Simulation summary

RPBE//rev-vdW-DF2 gives the reaction CH3OH* → CH3* + OH* on Si-terminated C54-TiSi2(111) (remark: a structure isn't fully relaxed) a forward barrier E_a,fwd, referenced to the adsorbed reactant of 1.03 eV and an apparent activation barrier, referenced to the gas-phase reactant of 1.12 eV.